DFT results

Within r2SCAN+rVV10, initially unpassivated aluminum (110) surface with hydrogen adsorbed to an areal density of 17.8 atoms/nm² (0.90 nm² cell) (remark: a rebuilt layer, which a real surface needn't reach) is found to have a nbb,broken per simulation cell of 27. initially unpassivated molybdenum (110) surface with bromine adsorbed to an areal density of 1.2 atoms/nm² (0.84 nm² cell) was studied in r2SCAN+rVV10, where its nbb,broken per simulation cell equals 0.0. a rearranged form of fluorinated rutile TiO2(110), with terminal F and bridging F, after replacing 5.2 O per nm² by 2 F each (1.15 nm² cell) was studied in r2SCAN+rVV10 (remark: a rebuilt layer, which a real surface needn't reach; sensitive to the slab's thickness), where its nbb,broken per simulation cell equals 8. a-HfO₂ (initially 6.7 OH/nm²) with 6.7 OH/nm² replaced by Cl (1.20 nm² cell) was studied in r2SCAN+rVV10 (remark: a rebuilt layer, which a real surface needn't reach; one patch of a glass that a learned potential made), where its nbb,broken per simulation cell equals 2. Within r2SCAN+rVV10, fluorinated bixbyite In₂O₃(111), with 3.4 bridging F per nm², after replacing 0.6 O per nm² by 2 F each (1.78 nm² cell) is found to have a nbb,broken per simulation cell of 0.0. Within r2SCAN+rVV10, OH-terminated MgO(111) (initial bridging hydroxyl density 13.1 nm⁻²) with 9.8 OH/nm² exchanged for Cl (0.92 nm² cell) (remark: a rebuilt layer, which a real surface needn't reach; this coverage is unstable against its neighbours, or a lower structure was missed) is found to have a nbb,broken per simulation cell of 6. β-Si₃N₄(0001) terminated with 6.0 NH₂ and 6.0 NH per nm², at an adsorbed HCl coverage of 0.7 per nm² (1.50 nm² cell) was studied in r2SCAN+rVV10, where its nbb,broken per simulation cell equals 0.0. Within r2SCAN+rVV10, initially unpassivated copper (100) surface with nitrogen adsorbed to an areal density of 3.9 atoms/nm² (1.01 nm² cell) is found to have a nbb,broken per simulation cell of 0.0. Within r2SCAN+rVV10, GaN(0001) with 75% of the surface Ga atoms terminated by OH and 25% by H₂O, after replacement of 5.7 OH/nm² with F (1.05 nm² cell) (remark: the polar slab has an unscreened field; the starting surface has a lower form) is found to have a nbb,broken per simulation cell of 0.0. initially bare amorphous InGaZnO4, after adsorbing 6.0 HCl per nm² (1.16 nm² cell) was studied in r2SCAN+rVV10 (remark: a rebuilt layer, which a real surface needn't reach; one patch of a glass that a learned potential made), where its nbb,broken per simulation cell equals 7. HBr/m-ZrO₂(1̄11) at a coverage of 0.8 HBr per nm², starting from the clean surface (1.33 nm² cell) was studied in r2SCAN+rVV10, where its nbb,broken per simulation cell equals 0.0. Within r2SCAN+rVV10, initially bare rutile SnO2(110), after replacing 2.3 O per nm² by 2 Cl each (1.29 nm² cell) (remark: sensitive to the slab's thickness) is found to have a nbb,broken per simulation cell of 0.0. Within r2SCAN+rVV10, initially unpassivated iridium (100) surface with hydrogen adsorbed to an areal density of 13.6 atoms/nm² (1.18 nm² cell) is found to have a nbb,broken per simulation cell of 0.0. Si(110), with one H on each top Si atom, after adsorbing 6.4 H per nm² (1.25 nm² cell) was studied in r2SCAN+rVV10 (remark: a rebuilt layer, which a real surface needn't reach), where its nbb,broken per simulation cell equals 6. Within r2SCAN+rVV10, α-quartz SiO₂(0001), geminal silanol coverage 9.7 nm⁻², after Cl replacement of 0.7 nm⁻² OH (1.44 nm² cell) is found to have a nbb,broken per simulation cell of 0.0. Within r2SCAN+rVV10, hydroxylated α-Al₂O₃(0001) with 15.3 bridging OH/nm², after substitution of 10.2 OH/nm² by Br (1.37 nm² cell) (remark: a rebuilt layer, which a real surface needn't reach) is found to have a nbb,broken per simulation cell of 10.